Simulation summary

AM05 run on Ba1 Ca2 Sn2 Sr1 (Pmn21) (remark: doubtful: it includes the strain energy of another functional's geometry) finished: BaCaSn–SrCaSn mixing energy (Pnma endmembers as reference) = 2.592 meV/atom